First-principles data

| Crystal | Theory | Remark | Result |
|---|---|---|---|
| AlP(001)–Sn interface | r2SCAN with HSE06 band edges | this method failed a lab check: a barrier's change between two contacts on one III–V crystal; this method failed a lab check: a barrier's change between two nitrides or other such compounds on Si or Ge | Schottky barrier to the conduction band 0.56 eV; Schottky barrier to the valence band 1.70 eV |
| Si(100)–Gd₃Si₅ interface, with Mo segregated at the interface | r2SCAN with HSE06 band edges | this method failed its lab check; 4f levels left out | Schottky barrier to the conduction band 0.47 eV; Schottky barrier to the valence band 0.64 eV |
| Cmcm CaPtO3(010) on Pmc21 AlInN2(010) [wurtzite (10-10)] | r2SCAN+rVV10 with HSE06 band edges | - | valence-band edge of CaPtO₃ above that of AlInN₂ -0.14 eV; conduction-band edge of CaPtO₃ above that of AlInN₂ 0.45 eV |
| AuZn on BeTe(001) | r2SCAN | - | interfacial energy σ 0.61 J m⁻² |
| TiSe₂/PdS₂ monolayer contact | r2SCAN+rVV10 with HSE06 band edges | this method failed a lab check: a barrier's change between two contacts, against spectra | Schottky barrier to the conduction band 1.298 eV; Schottky barrier to the valence band 0.939 eV |
| RuAl(110) bonded to Ti-ended TiB₂(0001) | r2SCAN+rVV10 | - | W_sep 5.30 J m⁻²; work of adhesion Wad (at most 2γ_metal) 5.30 J m⁻²; Young–Dupré contact angle 16 deg; equilibrium interfacial distance d0 2.26 Å |
| P42/mnm RuO2(101) on P63/mmc Zn(0001) | r2SCAN+rVV10 | - | W_sep 1.36 J m⁻²; d_min (film–substrate) 1.98 Å; contact potential difference V_CPD 1.03 eV |
| orthorhombic Y₃TaO₇(110)/orthorhombic AgCu₂PS₄(010) heterointerface | r2SCAN+rVV10 with HSE06 band edges | - | valence-band edge of Y₃TaO₇ above that of AgCu₂PS₄ -2.43 eV; conduction-band edge of Y₃TaO₇ above that of AgCu₂PS₄ 0.14 eV |
| Os(0001) bonded to rutile-type GeO₂(110) | r2SCAN+rVV10 | - | equilibrium interfacial distance d0 2.01 Å |
| Pm-3m ScAl3(100) on P21/m In6S7(101) | r2SCAN+rVV10 | this method failed a lab check: work of separation | W_sep 1.26 J m⁻² |
| rhombohedral MoS₂(0001) deposited on orthorhombic PbO(100) | r2SCAN+rVV10 | - | W_sep 0.35 J m⁻²; d_min (film–substrate) 3.61 Å; interface dipole potential 0.35 eV |
| tetragonal TaRu(101) deposited on cubic Ge(100) | r2SCAN+rVV10 | - | d_min (film–substrate) 2.50 Å; interface dipole potential 0.41 eV |